Computed values

| compound | space group | measured | theory | remark | formation energy [eV/atom] |
|---|---|---|---|---|---|
| tetragonal zirconia | - | ZrO2 (phase not stated): formation enthalpy -259 kcal/mol, or -3.74 eV/atom (298 K) | PBE | doubtful: it includes the strain energy of another functional's geometry | -3.41 |
| KPS3 | No. 12 | - | PBE | - | -0.68 |
| Na5MnF8 | C2/m | - | PBE+U | - | -2.92 |
| InAuP2O6 | No. 5 | - | PBE+D3(BJ) | - | -1.38 |
| ordered SrIn0.8Al0.2 | No. 123 | - | PBEsol | - | -0.38 |
| potassium yttrium hafnium oxide KYHf2O6 | No. 38 | - | MACE-MPA-0+D3(BJ) (machine-learned potential) | - | -3.45 |
| CrHfCN | No. 123 | - | PBE | - | -0.73 |
| Cs4TiGeCl12 | No. 166 | - | r²SCAN+D3(BJ) | - | -1.97 |
| BiAsSe4 | Cm | - | PET-OMat-S (machine-learned potential) | - | 0.01 |
| Tl2As2SnS6 | No. 147 | - | PBEsol | - | -0.31 |
| Sn2S3Se | P3m1 | - | LDA | doubtful: it includes the strain energy of another functional's geometry | -0.46 |
| intermetallic MnCoNi | No. 156 | - | PBE | doubtful: it includes the strain energy of another functional's geometry | 0.10 |